{"compound": "wurtzite GaN", "space_group": "P63mc, No. 186", "system": "Hg on the Ga site (Hg_{Ga})", "method": "r2SCAN", "nearest-neighbor Hg-N distance (charge state 0) [Å]": 2.19, "off-center distance of the Hg dopant, charge state 0 [Å]": 0.09, "nearest-neighbor Hg-N distance (charge state -1) [Å]": 2.22, "off-center distance of the Hg dopant, charge state -1 [Å]": 0.09}